- YCoSi (P4/nmm, No. 129): PBEsol+DMFT largest screened d-shell local moment in the paramagnetic phase 0.208 μB, largest instantaneous d-shell magnetic moment 1.395 μB, mass enhancement m*/m 1.148